| compound | case | theory | remark | result |
|---|---|---|---|---|
| gaseous AlCl2(NCO) | name: dichloro(isocyanato)aluminium | binary-encounter-Bethe (BEB) theory on G0W0 levels//ωB97X-D3(BJ) | not checked against measurements | rate coefficient for ionization by electron impact (Maxwell–Boltzmann distribution, k_BT_e = 2 eV) 1.6e-16 m³/s; rate coefficient for ionization by electron impact (Maxwell–Boltzmann distribution, k_BT_e = 3 eV) 1.8e-15 m³/s; rate coefficient for ionization by electron impact (Maxwell–Boltzmann distribution, k_BT_e = 5 eV) 1.4e-14 m³/s; rate coefficient for ionization by electron impact (Maxwell–Boltzmann distribution, k_BT_e = 10 eV) 8.5e-14 m³/s |
| reaction MoCp(CO)2(NO)* → MoCp(CO)(NO)* + CO* on Mo(321) precovered with 6.6 CO per nm² | supercell area of 1.67 nm² | harmonic transition-state theory on RPBE//rev-vdW-DF2 | the saddle has no imaginary mode on a rigid slab; may be too fast, as any rise to the separated fragments isn't counted | decadic logarithm of the forward rate coefficient in s⁻¹ at 200 °C 11.4; decadic logarithm of the forward rate coefficient in s⁻¹ at 300 °C 11.7; decadic logarithm of the forward rate coefficient in s⁻¹ at 400 °C 11.9; log₁₀ of the reaction probability per gas-surface collision at 300 °C, without blocking by the layer 0.0 |
| α-Ga$_{2}$O$_{3}$ (R-3c) doped with H on 4.17% of the O sites (2.6×10²¹ cm⁻³) | neutral dopants in a periodic supercell, undoped r2SCAN lattice parameters, without SOC | LAK on r2SCAN geometries | not checked against measurements; its carriers are neither clearly free nor bound | doping-induced valence band edge shift (aligned at the host cores) -0.073 eV; retained spectral weight at the valence band maximum (VBM) 86 %; VBM weight on H 0.2 %; CBM shift upon doping, with host-core alignment 0.306 eV; spectral weight P$_{Km}$(k) of the conduction band edge state 90 %; CBM weight on H 2.6 % |
| short-circuited Ru(0001)/ZrO$_{2}$(111)/Ru(0001) capacitor with a polar Pca2_1 film | 6 cation planes thick, hcp Ru strained to fit the film, abrupt single-domain model, polarization counted from cubic fluorite, with 1/2 O removed for each outermost cation at its top interface, polarized away from the top interface | PBEsol on r2SCAN+rVV10 geometries | not checked against measurements | internal electric field along the film normal (positive along the polarization) 2.4 MV/cm |
| amorphous In-Ga-Zn oxide (In:Ga:Zn = 3:2:1) | Ga atom (bonded to 5 O; 3.81 Å from the defect) at an O vacancy holding one H (charge -1; as H on metal; the missing O was bonded to 2 In, 1 Ga and 1 Zn; nearest metals Zn at 1.8 Å, Ga at 2.0 Å, In at 2.2 Å, In at 2.6 Å and In at 3.3 Å) | r²SCAN | not checked against measurements; a learned potential made the glass; it may ionize in a larger cell; metals trap two of the electrons, and in HSE06 such forms are almost never as stable as charge +1; includes a lasting rearrangement of the glass; without the cell's charged background, about 0.2 eV higher per unit of positive charge; with the core hole its sign may differ | Ga 1s binding energy shift without final-state effects, relative to the Ga average in the defect-free film -0.13 eV; initial-state Ga 1s core-level binding energy shift relative to the same atom in the defect-free structure -0.09 eV |
| alpha-quartz germanium(IV) oxide | Ce atom occupying a Ge lattice site | r2SCAN with HSE06 band edges | not checked against measurements | highest stable charge state 2 e; lowest stable charge state q -1 e |
| gas-phase protolysis Sc(Me-amd)Cp2 + HCOOH → Sc(Me-amd)(HCOO)Cp + CpH | Me-amd: N,N'-dimethylacetamidinate | r2SCAN-D4//ωB97X-D3(BJ) | the same calculation in ωB97M-V missed its lab check on activation energies | H(TS) − H(separated reactants) at 298 K on the singlet (S = 0) surface -0.9 kJ/mol |
| hydroxylated monoclinic (-111) HfO$_{2}$ with surface densities of 2.3 × 10¹⁴ cm⁻² terminal OH, 2.3 × 10¹⁴ cm⁻² bridging OH and 2.3 × 10¹⁴ cm⁻² H$_{2}$O | Si atom (in Cl4Si2; bonded to Cl and Si, and to 2 O of the surface) of reacted Si2Cl6 (split into Cl4Si2 (on O) and 2 × Cl (on Hf)), coverage 0.76 × 10¹⁴ cm⁻² | HSE06 ΔSCF on r2SCAN+rVV10 geometries | its lab check passed, but had no case like this; other products may be lower | Si 2p3/2 core-level binding energy (CLBE, from the surface's pre-adsorption vacuum level, aligned to one measured peak) 107.31 eV |